| Compound | Symmetry | System | Method | Result |
|---|---|---|---|---|
| Nb1 Ta1 V1 W1 | F-43m | (110)-oriented surface, thickness t = 9.0 Å | hybrid DFT (HSE06) | density of electronic states g(E) within roughly 0.2 eV on either side of the Fermi level 0.854 states/eV per atom |
| Cu1 La2 Pd2 | Immm | (100)-oriented surface, thickness t = 9.1 Å | DFT-PBEsol | density of electronic states g(E) within roughly 0.2 eV on either side of the Fermi level 0.881 states/eV per atom |
| Ti1 V1 Zn4 | P4/mmm | (101)-oriented surface, thickness t = 10.6 Å | DFT-PBEsol | density of electronic states g(E) within roughly 0.2 eV on either side of the Fermi level 0.842 states/eV per atom |
| Cd1 Zr1 | P4/nmm | (100)-oriented surface, thickness t = 9.2 Å | DFT-PBEsol | density of electronic states g(E) within roughly 0.2 eV on either side of the Fermi level 1.012 states/eV per atom |
| Al5 Fe4 Ga1 | P4/mmm | - | DFT-PBEsol | density of electronic states g(E) within roughly 0.2 eV on either side of the Fermi level 0.692 states/eV per atom; degree of spin polarisation around EF -50.73 %; arithmetic mean of the Voigt and Reuss shear moduli 86.21 GPa; polycrystalline Young's modulus (Hill) 217.3 GPa; elastic stiffness constant C11 258.3 GPa; elastic stiffness constant C12 116.3 GPa |
| Au4 Ca5 In1 | P4/mmm | (101)-oriented surface, thickness t = 10.5 Å | DFT (LDA) | density of electronic states g(E) within roughly 0.2 eV on either side of the Fermi level 0.682 states/eV per atom |
| Co1 Fe3 Ni1 | P4mm | (110)-oriented surface, thickness t = 3.5 Å | DFT (r2SCAN) | density of electronic states g(E) within roughly 0.2 eV on either side of the Fermi level 0.838 states/eV per atom; maximum local spin moment 3.098 μ_B |
| Ag1 Ca1 Sr1 | I4mm | - | DFT (r2SCAN) | density of electronic states g(E) within roughly 0.2 eV on either side of the Fermi level 0.821 states/eV per atom; average electron speed at the Fermi level 4.420 10⁵ m/s |